DFT results

Compound & Case & Method & Result \\
\hline
(11$\bar{2}$0)-oriented 4H-SiC with its surface capped by H atoms & neutral Ge atom on Si's site, calculated in a cell of 1.07 square nanometers & r2SCAN+rVV10 & mean length of the Ge atom's bonds to the host (in the top atomic layer) 1.96 Å; mean length of the Ge atom's bonds to the host (in the second atomic layer) 1.96 Å; mean length of the Ge atom's bonds to the host (in the third atomic layer) 1.96 Å; mean length of the Ge atom's bonds to the host (in the fourth atomic layer) 1.96 Å; mean length of the Ge atom's bonds to the host (in the fifth atomic layer) 1.96 Å \\
H-terminated Si(111) & neutral Ge atom on Si's site, cell cross-section 1.15 nm² parallel to the surface & r2SCAN+rVV10 & mean length of the Ge atom's bonds to the host (in the top atomic layer) 2.38 Å; mean length of the Ge atom's bonds to the host (in the second atomic layer) 2.38 Å; mean length of the Ge atom's bonds to the host (in the third atomic layer) 2.39 Å; mean length of the Ge atom's bonds to the host (in the fourth atomic layer) 2.39 Å; mean length of the Ge atom's bonds to the host (in the eighth atomic layer) 2.39 Å \\